Calculated properties

Q: What does DFT-r2SCAN give for substitutional H on an O site (H_O) in low-density amorphous InGaZnO$_{4}$ (5.53 g/cm³) (one H–Ga bond (1.68 Å) and one H–In bond (1.92 Å), first O neighbour of H at 2.67 Å, defect in the 0 charge state) (remark: a learned potential made the glass)?
A: The Bader charge of H is -0.48 e.

Task: estimate the DFT-r2SCAN result for an O vacancy holding one H in amorphous In-Ga oxide (In:Ga = 1:5) (one H–Ga bond (1.65 Å) and one H–In bond (2.04 Å), first O neighbour of H at 2.53 Å, defect in the 0 charge state) (remark: a learned potential made the glass).
Answer: Bader charge of H -0.48 e

Q: What does DFT-r2SCAN give for an O vacancy holding one H in amorphous In-Ga-Zn oxide (In:Ga:Zn = 5:1:6) (charge 0, with H bonded to In at 1.80 Å, In at 2.22 Å, and 2.63 Å from the nearest O) (remark: a learned potential made the glass)?
A: The Bader charge of H is -0.42 e.

Task: estimate the DFT-r2SCAN result for cleavage through a sheet of interstitial H in the (100) plane of Mo in Im-3m (10.07 H per nm² or 1 per primitive cell of the plane, neutral cell, cut between atomic planes 1.58 Å apart, with H on the relaxed surface after cleaving) (remark: r2SCAN probably overstates the clean faces' magnetism).
Answer: Bader charge of H -0.46 e, shortest H-Mo distance 1.894 Å and height of H above the outermost host atom 1.05 Å